MFM capacitor of tetragonal (P4mm) PbZr₀.₅Ti₀.₅O₃ (001) with its TiC(001) top and bottom electrodes shorted, 17 cation planes thick, ending in (Zr,Ti)O2, ordered alloy, rock-salt TiC strained to fit the film, abrupt single-domain model, at the interface that the polarization points toward
functional: r2SCAN+rVV10
remark: not checked against measurements; the electrode is strained by up to 7.7%
areal density of Zr(film)–Ti(electrode) contacts: 12.6 per nm²
shortest Zr(film)–Ti(electrode) distance: 3.13 Å
average Zr(film)–Ti(electrode) bond length: 3.13 Å